Calculated properties

Zn$_2$GaAl (R3m) was studied in r2SCAN+rVV10, where its K$_0$ equals 85 GPa.

YBiTe (I4/mmm) was studied in r2SCAN+rVV10, where its K$_0$ equals 63 GPa.

Within DFT (r2SCAN), Hf$_2$TiO$_6$ (Pbcn) is found to have a K$_0$ of 170 GPa.

Mg$_3$Ga$_8$Se$_9$S$_6$ (P1) was studied in DFT (r2SCAN), where its K$_0$ equals 37 GPa.